crystal	space group	case	functional	remark	result
the reaction Rh(acac)(cod)* → Rh(CH3C(O)CHC(CH2)O)(cod)* + H* on Rh(111)	-	acac: acetylacetonate, cod: 1,5-cyclooctadiene	harmonic transition-state theory on rev-vdW-DF2	this method missed its lab check on barriers	log10 of the forward rate constant in s⁻¹ at 200 °C 9.5; log10 of the forward rate constant in s⁻¹ at 300 °C 10.1; log10 of the forward rate constant in s⁻¹ at 400 °C 10.5; log10(k_rev/s⁻¹) at 300 °C, per site at unit coverages 6.7; log10 of the reaction probability per incident gas molecule at 300 °C 0.0
gas-phase reaction W(NH2)5 → W(NH2)4 + NH2	-	-	a collision-limit estimate on PBE0-D3(BJ)	not checked against measurements; a ground state's spin is unsure	log10(k∞,max/s⁻¹) at 200 °C -19.0; log10(k∞,max/s⁻¹) at 300 °C -12.7; log10(k∞,max/s⁻¹) at 400 °C -8.3
gaseous InCl2(NEt2)	-	name: dichloro(diethylamido)indium	ωB97M-V without VV10//ωB97X-D3(BJ)	not checked against measurements	isotropic static electronic polarizability 18.2 Å³
gas-phase reaction MoF4 → MoF3 + F	-	-	optB88-vdW//PBE0-D3(BJ)	-	heat of reaction, ΔH, at 298 K 474.9 kJ/mol
bare Ru(0001)	-	C atom (bonded to 4 C) of intact adsorbed tBuCOOH, coverage 0.99 per nm²	PBEsol ΔSCF on r²SCAN+rVV10 geometries	not checked against measurements; the hole is probably overscreened in this small cell; a charge-transfer final state, so the main line may lie higher	core-level C 1s binding-energy shift (relative to C bonded to 4 C in gaseous tBuCOOH, after adding the adsorbate-free surface's work function) -0.42 eV
Hf0.5Zr0.5O2 in the monoclinic P21/c phase with cation-site fractions of 12.5% Al and 6.25% Ti and a compensating O-site vacancy fraction of 3.12%	-	stress-free, one quasi-random Hf13Zr13Al4Ti2O62 cell	PBEsol	not checked against measurements	average high-frequency dielectric constant ε∞ 5.00
amorphous ZrO2 on amorphous Al2O3	-	O atom (bonded to 4 Al at 1.80 to 2.04 Å; 4.4 Å from the defect's centre; 4.1 Å into the amorphous Al2O3 from the interface) at an O vacancy (charge +2; 3.1 Å into the amorphous Al2O3 from the interface) in a stack	PBEsol ΔSCF on HSE06 geometries	atoms' shifts narrowly missed their lab check; one small model of the interface; includes a wider rearrangement of the stack; atoms move off their sites; the defect has rebonded away from its first site; includes this model's interface dipole; not converged with the cell's size	O 1s XPS peak shift toward higher binding energy from the average position inside the amorphous ZrO2 before the defect is introduced 2.10 eV; O 1s ΔBE (initial-state part, ref. mean BE inside a-ZrO2 without the defect) 1.00 eV
single copper adatom on a pseudomorphic nickel monolayer on copper (100)	-	-	RPBE	not checked against measurements; the added element's arrangement is assumed	lowest hopping diffusion barrier 0.582 eV; Ea for exchange with a surface atom 0.380 eV
dissociation of an isolated ZnHF molecule into ZnF and H⁻ upon capture of a free electron	-	-	B2GP-PLYP-D3(BJ)//ωB97X-D3(BJ)	not checked against measurements	0 K thermochemical limit for the reaction 2.85 eV
gaseous YO(OH)	-	name: hydroxooxoyttrium	B2GP-PLYP-D3(BJ)//ωB97X-D3(BJ)	not checked against measurements	ionization energy without geometry relaxation 8.80 eV; adiabatic ionization potential 8.19 eV; vertical first electron affinity 0.94 eV; electron affinity (adiabatic) 1.04 eV; anion vertical electron detachment energy (VEDE) 1.06 eV
tetragonal RhIn3	P42/mnm, no. 136	r2SCAN structure	PBEsol	-	⟨vF⟩ 5.28 ×10⁵ m/s
Si	-	substitutional Na	r²SCAN with HSE06 band edges	-	max. stable charge state q 1 e; lowest stable defect charge state -1 e
Mo(110) (clean surface)	-	C6H6 adsorbed, 1.12 nm² cell	r²SCAN+rVV10	-	supercell dipole moment change due to adsorption, positive when the positive end points to the vacuum 0.43 e Å; adsorption-induced work function change -0.73 eV; ΔZPE for adsorption -0.11 eV; entropy change on adsorption (harmonic approximation, 250 °C, 1 bar) -172 J/(mol K)
reactant complex of the gas-phase ligand exchange Ni(tmeda)Cl2 + Si2H6 → NiH(tmeda)Cl + SiH3SiH2Cl	-	triplet; tmeda: tetramethylethylenediamine	ωB97M-V//ωB97X-D3(BJ) (ωB97X-V for some structures)	not checked against measurements	H − H(separated reactants) at 298 K -25.5 kJ/mol
a shorted capacitor of tetragonal (P4mm) PbTiO3 (001) between Pt(001) electrodes	-	17 cation planes thick, ending in PbO, fcc Pt strained to fit the film, abrupt single-domain model, with La in place of all the outermost cations at its top interface, polarized away from the top interface	r²SCAN+rVV10	not checked against measurements; a band edge is near the Fermi level in r2SCAN+rVV10, so carriers may spill into the film	fraction of the bulk out-of-plane polarization retained at the center of the film 90 %
single Cl_Si defect 4.4 Å beneath the Si-terminated (111) surface of C54-TiSi2	-	axes a < b < c	r²SCAN+rVV10 on rescaled rev-vdW-DF2 geometries	the same calculation in rev-vdW-DF2 missed its lab check on pure metals; the clean surface is partly reconstructed	substitutional formation energy E_f (μ_Cl from gaseous HCl minus 1/2 H2, μ_Si from bulk solid Si) 2.17 eV